First-principles data

PBE+D3(BJ) predicts that the (100) surface of Li2Mg in Cmcm (7.3 Å film) has a density of states within about 0.2 eV of the Fermi energy of 0.579 states/eV per atom. PBE predicts that a (001)-oriented surface of MnP-type platinum monosilicide (d_slab = 12.0 Å) has a density of states within about 0.2 eV of the Fermi energy of 0.328 states/eV per atom. PBE predicts that a (0001)-oriented surface of Nb3Te4 in P63/m, no. 176 (d_slab = 3.7 Å) has a density of states within about 0.2 eV of the Fermi energy of 0.675 states/eV per atom. PBEsol predicts that a (100)-oriented surface of Ti2CSi in Pmn21, no. 31 (d_slab = 6.0 Å) has a density of states within about 0.2 eV of the Fermi energy of 0.411 states/eV per atom. LDA gives the (110) surface of rock-salt InN in Fm-3m (10.0 Å film) a density of states within about 0.2 eV of the Fermi energy of 0.161 states/eV per atom. PBEsol gives a (010)-oriented surface of Fe3PtPdNi in Amm2, no. 38 (d_slab = 3.7 Å) a density of states within about 0.2 eV of the Fermi energy of 0.856 states/eV per atom, a spin polarization near the Fermi level of -64.76 % and a highest spin magnetic moment among all atomic sites of 3.002 μB. PBE gives a thin film exposing the (100) face of SrSi (strontium monosilicide) (thickness t ≈ 9 Å) a density of states within about 0.2 eV of the Fermi energy of 0.668 states/eV per atom. optB88-vdW predicts that a (10-10)-oriented surface of CdI2-type palladium ditelluride (d_slab = 7.0 Å) has a density of states within about 0.2 eV of the Fermi energy of 0.270 states/eV per atom. PBEsol gives Si3C in Imm2, no. 44 a density of states within about 0.2 eV of the Fermi energy of 0.147 states/eV per atom. PW91 predicts that InBi in P4/nmm has a density of states within about 0.2 eV of the Fermi energy of 0.271 states/eV per atom and an avg. Fermi velocity vF of 6.609 10⁵ m/s. r2SCAN predicts that a (010)-oriented surface of ordered NiGe0.5Si0.5 in P21/m, no. 11 (d_slab = 8.5 Å) has a density of states within about 0.2 eV of the Fermi energy of 0.384 states/eV per atom. PBE gives TiMoCS in P-6m2, no. 187 a density of states within about 0.2 eV of the Fermi energy of 0.464 states/eV per atom, a VRH shear modulus G of 86.20 GPa, a VRH-averaged elastic modulus E of 224.6 GPa, an elastic stiffness c11 of 308.6 GPa, an elastic stiffness c12 of 96.68 GPa and an elastic stiffness c13 of 145.6 GPa. LDA gives a (11-20)-oriented surface of Pt2CdSn in P-6m2, no. 187 (d_slab = 4.1 Å) (remark: doubtful) a density of states within about 0.2 eV of the Fermi energy of 0.563 states/eV per atom. r2SCAN+rVV10 predicts that a (100)-oriented surface of ScTaRu2Si2 in Pmn21, no. 31 (d_slab = 6.0 Å) has a density of states within about 0.2 eV of the Fermi energy of 0.612 states/eV per atom. PBE+D3(BJ) gives a sheet of YMoSe3 in P3m1 (1 layer) a density of states within about 0.2 eV of the Fermi energy of 0.459 states/eV per atom, a spin polarization near the Fermi level of 9.07 % and a highest spin magnetic moment among all atomic sites of 0.964 μB. LDA gives a (10-10)-oriented surface of Cu2Al3 in P-3m1, no. 164 (d_slab = 10.8 Å) (remark: doubtful: the k-mesh, or the interpolation on it, may be too coarse) a density of states within about 0.2 eV of the Fermi energy of 0.347 states/eV per atom.